Calculated properties

With HSE06, we obtain for Al on Ga's site next to Mg on Ga's site in β-Ga2O3 in C2/m (charge 0, spin 1/2, on the Ga site with 6 O at a mean 2.00 Å and the Ga site with 6 O at a mean 2.00 Å, about C1 symmetry, nucleus: Al with 6 O at 1.88 to 2.00 Å, part of the defect, 2.0 Å from the atom with the most spin) (remark: the isotropic part lacks core polarization) a ²⁷Al isotropic hyperfine coupling constant of -15.9 MHz and a ²⁷Al anisotropic hyperfine constant b (A∥ = a + 2b) of 1.05 MHz.
With optB86b-vdW on r2SCAN geometries, we obtain for K diffusing by the vacancy mechanism in molybdenum hemicarbide in #60 (on the Mo site, paired with a V_Mo, axes a < c < b) (remark: not checked against measurements) an E$_b$(solute–vacancy), with E$_b$ > 0 for attraction of 2.44 eV.
With r2SCAN with semicore states, we obtain for an O atom (bonded to 1 Ga and 3 Zn at 1.87 to 2.21 Å) in amorphous Ga-Zn mixed oxide with a molar Ga-to-Zn ratio of 1:2 (no defects, quench #3) (remark: such values missed their lab check; a learned potential made the glass) a C_Q(¹⁷O) of 5.66 MHz.
Calculations on a surface O atom (bonded to H and 2 Al, and to Zr of the adsorbate; level with the adsorbate-free surface's top heavy atom) beside the adsorbed product of the step O-H* + O-Zr(C5H5)(NMe2)2* → (O)2Zr(C5H5)(NMe2)* + HNMe2 (earlier: ZrCp(NMe2)3 binds at O-H and loses NMe2 as HNMe2) on α-Al$_2$O$_3$ (0001) (hydroxylated, bridging OH: 15.3 nm⁻²) (areal coverage of 0.73 per square nanometer) with PBEsol ΔSCF on r2SCAN+rVV10 geometries (remark: its lab check passed, but had no case like this; the product may have lower forms) yield an O 1s binding energy (referenced to the vacuum level of the adsorbate-free surface, calibrated to one measured line) of 536.10 eV and a ΔBE(O 1s) vs. the substrate peak of 1.76 eV.
With RPBE//rev-vdW-DF2, we obtain for (CH3)2NNH2(ads) → CH3N(CH2)NH2(ads) + H(ads) on Mo(110) at a N(CH3)2 precoverage of 4.5 nm⁻² (slab area 1.12 × 10⁻¹⁴ cm² per cell) (remark: the barrier may be too high, as the path starts above the reactants' lowest state; the layer rearranges into a higher form than its reference, and a lower one may exist) an E$_a$,app (from the gas-phase reactant) of 2.29 eV and a transition-state destabilization relative to the clean surface, both energies referenced to the gas (positive = less stable) of 2.27 eV.
With r2SCAN+rVV10, we obtain for the reaction Si-H + HBr → Si-Br + H2 of one molecule with one Si-H bond in a-Si:H supercell of composition H$_{12}$Si$_{108}$ (hydrogen atomic fraction 10%) (for a typical Si–H bond of 1.5 Å, d(Si–H) = 1.50 Å and d(Si–Si) = 2.38, 2.39, 2.41 Å at the attacked Si, departing H coordinated to 1 Si) (remark: a learned potential made the glass; some cells of the glass have a lower form) a zero-point shift in the energy of the molecular precursor state at the bond (free gas and empty glass as reference) of 0.04 eV, a change in zero-point energy from the isolated gas molecule and empty glass to the transition state of 0.02 eV and a ΔE$_{ZPE}$ for the reaction of the free gas with the empty glass, with the by-product removed to the gas phase of -0.07 eV.
With rev-vdW-DF2, we obtain for diffusion of subsurface N toward the Si-terminated ZrSi$_2$(021) surface (axes c < a < b, the most weakly bound atom of an adsorbed layer of 9.8 N atoms/nm² (6 per cell), with the others left on the surface, from its most stable site up to 2.58 Å deep to that on the surface) (remark: not checked against measurements; the layer reconstructs the surface, and other reconstructions may be lower; metastable, as a structure with one of the layer's atoms under the surface lies lower; not the effective barrier, as the route passes a lower minimum that would trap the atom) a transition-state energy relative to the initial state, excluding zero-point energy of 0.34 eV.
With ωB97M-V/SMD//B3LYP-D4, we obtain for the fifth intermediate in the aqueous cleavage of the Si-N bond of Si(NH2)F2-NHSiH3 (a cluster model of silicon nitride) by water (helped by NH3) (3 further explicit waters, etchant at 1 mol/L, associative path; at this point: adduct) a Wiberg bond index of the Si–N bond to the leaving group of 0.44, a charge of the central Si in Knizia's intrinsic atomic orbital scheme of 1.87 e and an IAO charge on the leaving N of -0.94 e.
With r2SCAN ΔSCF on r2SCAN+rVV10 geometries, we obtain for a C atom (in CHO; bonded to H and O, and to O of the surface) of reacted HCOOH (split into OH (on Zn) and CHO (on O and Zn)) on hydroxyl-terminated wurtzite ZnO(0001) with bridging OH at a surface density of 5.6 nm⁻² (areal coverage of 0.92 per square nanometer) (remark: not checked against measurements; the slab has an unscreened polarization field; other products may be lower; less sure, as electrons probably drifted into a level that the hole pulls down) a C 1s core-level shift relative to C bonded to H and 2 O in gas-phase HCOOH of -3.88 eV and a carbon 1s shift, final-state (screening) part, relative to C bonded to H and 2 O in gaseous HCOOH of -2.46 eV.
With DLPNO-CCSD(T)/CBS//B3LYP-D4 plus ωB97M-V/SMD solvation, we obtain for the aqueous cleavage of the Si-N bond of Si(OH)3-NHSiH3 (a cluster model of silicon nitride) by F⁻ (2 further explicit waters, etchant at 1 mol/L, associative path) (remark: this method missed its lab check) a ΔG of the product complex vs. separated reactants (25 °C) of -15.4 kJ/mol.
Calculations on the aqueous cleavage of the Sn-O bond of Sn(OH)3-OGa(OH)2(H2O) (a cluster model of an oxide of In, Ga, Zn or Sn, such as IGZO or ITO) by oxalic acid (explicit solvation by 3 further H2O, 1 mol dm⁻³ etchant, mechanism in which the metal first coordinates the new ligand) with ωB97M-V/SMD//B3LYP-D4 (remark: this method missed its lab check; no saddle was found, so a constrained structure stands in for it; includes the metal's uptake of water; the metal may hold too few waters; forms with a further bridge, which can be much lower, were left out) yield an electronic energy of the third saddle point (Sn-O breaking) relative to the separated-reactant limit of -171.4 kJ/mol.
Calculations on a C atom (in a molecule with no bond to the surface; bonded to 2 H, N and C) of intact adsorbed HNEtMe on OH-terminated α-cristobalite SiO$_2$(101) bearing 4.9 single Si–OH groups per square nanometer (areal coverage of 0.61 per square nanometer) with PBEsol ΔSCF on r2SCAN+rVV10 geometries (remark: not checked against measurements; at best metastable, as a reacted form is lower) yield a core-level C 1s binding-energy shift (relative to C bonded to 2 H, N and C in gaseous HNEtMe) of 0.26 eV.
With binary-encounter-Bethe (BEB) theory on G0W0 levels//ωB97X-D3(BJ), we obtain for gaseous POCl3 (name: phosphoryl chloride) (remark: not checked against measurements) a Maxwellian EII rate coefficient at kT_e = 2 eV of 1.4e-16 m³/s, a Maxwellian EII rate coefficient at kT_e = 3 eV of 1.7e-15 m³/s, a Maxwellian EII rate coefficient at kT_e = 5 eV of 1.4e-14 m³/s and a Maxwellian EII rate coefficient at kT_e = 10 eV of 8.4e-14 m³/s.
With harmonic transition-state theory on rev-vdW-DF2, we obtain for the reaction NH3* → NH2* + H* on Ir(211) precovered with 9.1 NH per nm² (1.09 nm² cell) (remark: this method missed its lab check on clean surfaces' barriers; the layer rearranges into a higher form than its reference, and a lower one may exist) a log10 of the reverse rate constant in s⁻¹ at 300 °C, per site at unit coverages of 5.2.
With HSE06-D3(BJ)//r2SCAN+rVV10, we obtain for the etch step (*Ge)2(*GeI)GeI + HI(g) → (*Ge)(*GeI)GeI2 + *GeH (HI breaking the Ge-Ge back bond) on I-Ge(100) surface (2×1, 1 I on each dimer atom) (in-plane cell area of 1.28 nm²) (remark: not checked against measurements) an E$_{ads}$ of the reactant (negative if bound) of -0.30 eV, a product energy relative to the separated reactants of 0.86 eV and a ΔE$_r$ for the best of the sites examined (separated reactants to product) of 0.69 eV.
Calculations on Zn-Si co-doped h-BN-like AlN (16.7% Zn, 16.7% Si of cation sites), constrained to be planar (wz (0001) in-plane lattice, ε$_∥$ = -3%, 1 SQS, Al$_{32}$Zn$_8$Si$_8$N$_{48}$) with HSE06 on r2SCAN+rVV10 geometries (remark: not checked against measurements) yield an E$_{VBM}$ − E$_{VBM}$(wurtzite film), aligned at the anions of -0.03 eV and a ΔE$_c$ (conduction-band edge minus that of the wurtzite film, anion-referenced) of -0.65 eV.
Calculations on wurtzite-type AlN substituted with calcium on 6.25% of the cation sites and compensating nitrogen vacancies on 2.08% of the nitrogen sites (stress-free, one Al$_{45}$Ca$_3$N$_{47}$ SQS, most favourable unconstrained ferroelectric reversal path identified in a cell of 48 f.u.) with HSE06 on r2SCAN+rVV10 geometries (remark: not checked against measurements) yield a ΔE$_{sw}$ (switching barrier) of 71.9 meV per formula unit.
Calculations on pyridine adsorbed on bare β-Si3N4(10-10) (molecularly adsorbed at 0.76 per nm²) with r2SCAN+rVV10 (remark: the gap nearly closes, so it's sensitive to the cell and method; a bond of the surface opens) yield an adsorbate charge state from Bader charge analysis (net charge, electron gain negative) of 0.05 e and a ΔE$_{vac}$ on adsorption of -2.04 eV.
Calculations on Cl on C's site next to interstitial F in 4H-SiC in P63mc (4H polytype, charge +1, spin 1/2, on the hexagonal site of C, about C1 symmetry, nucleus: Si with 4 C at 1.87 to 1.91 Å, 3.13 Å from the atom with the most spin) with DD-PBE0 on HSE06 geometries (remark: the isotropic part lacks core polarization) yield a ²⁹Si Fermi contact term of -29.6 MHz and a ²⁹Si anisotropic hyperfine parameter b (with A∥ = a + 2b) of -2.01 MHz.
With r2SCAN+rVV10, we obtain for antipolar orthorhombic Pbca ZrO$_2$ (coherent with the (101) plane of the polar phase at 0% biaxial strain, in its own most stable orientation) (remark: not checked against measurements) a shortest edge length of the pseudo-cubic unit cell of 5.061 angstrom, an intermediate-length cell edge in the pseudocubic setting of 5.080 angstrom and a maximum pseudocubic lattice parameter of 5.254 angstrom.
With harmonic transition-state theory on r2SCAN+rVV10//rev-vdW-DF2, we obtain for the elementary step CHCHCCC* → C$_2$H$_2$* + CCC* on CoSi$_2$(110) with mixed Co/Si termination (remark: the same calculation in rev-vdW-DF2 missed its lab check on barriers; a much lower path may exist) a log10(k$_f$/s⁻¹) at 200 °C of -8.8, a log10(k$_f$/s⁻¹) at 300 °C of -5.0, a log10(k$_f$/s⁻¹) at 400 °C of -2.2 and a log10 of the reverse rate constant in s⁻¹ at 300 °C, per site at unit coverages of 3.5.
With HSE06 on r2SCAN geometries, we obtain for the recoil ejection of HCl from the surface of hydroxylated monoclinic HfO2(001), with 7.6 bridging OH per nm², then modified (added HCl: 7.6 per nm²) (outward-normal kick to the whole HCl, not covalently bound to the surface, Cl topmost, 1.06 nm² surface cell at 0 K) (remark: not checked against measurements) a single-point removal energy of neutral HCl with no geometry optimization of 0.29 eV.
With RPBE//r2SCAN+rVV10, we obtain for the etch step (*Si)2(*SiCl)SiCl + Cl2(g) → (*Si)2SiCl2 + *SiCl2 (Cl2 breaking the Si-Si dimer bond; biaxially strained by -2%) on Cl-Si(100) surface (2×1, 1 Cl on each dimer atom) (in-plane cell area of 1.14 nm²) (remark: not checked against measurements) an E$_{ads}$ of the reactant (negative if bound) of 0.11 eV and a product energy relative to the separated reactants of 0.40 eV.
Calculations on ZnTe (F-43m) with Br on 6.25% of the Te sites (1.1×10²¹ cm⁻³) (periodic array of neutral dopants, at the undoped r2SCAN+rVV10 lattice) with r²SCAN (remark: not checked against measurements; rough, as the carriers share unlike valleys) yield a mean Δa/a$_0$ (free cell) of 0.209 %, a lattice strain Δa/a$_0$ normalised by the number of dopant atoms per unit volume of 1.88 Å³ and a calculated bandgap shift caused solely by the dopants' lattice strain of -0.032 eV.